{"compound": "a-InGaZnO₄ cooled at a rate of 270 × 10¹² K/s", "system": "O atom (bonded to 2 In and 2 Ga; 3.01 Å from the defect) at an O vacancy (charge 0; the missing O was bonded to 1 In, 1 Ga and 2 Zn; nearest metals Zn at 1.7 Å, Zn at 1.7 Å, Ga at 1.7 Å, In at 2.4 Å and In at 3.4 Å)", "method": "DFT-r2SCAN", "remark": "such values missed their lab check; a learned potential made the glass; includes a lasting rearrangement of the glass", "electric quadrupole coupling constant C_Q of the O-17 nucleus [MHz]": 2.13, "EFG tensor asymmetry": 0.66}